DFT results

We ran r2SCAN meta-GGA on Mg4TeSe3 (space group Pm-3m) and found that its lattice constant a is 5.608 Å, its ρ_calc is 4.348 g/cm³ and its average nearest-neighbour interatomic distance is 2.804 Å.